{"formula": "intermediate in the aqueous cleavage of the Si-O bond of Si(CH2NH2)(OH)2-OSiH3 (a cluster model of a low-k film or a silane's monolayer) by HF2⁻", "case": "3 further explicit waters, etchant at 1 mol/L, associative path; at this point: adduct", "xc": "B3LYP-D4/C-PCM", "length of the Si–O bond to the leaving group [Å]": 1.783, "Si–F distance to the incoming group [Å]": 1.745, "angle between the newly formed bond and the leaving-group bond [°]": 179}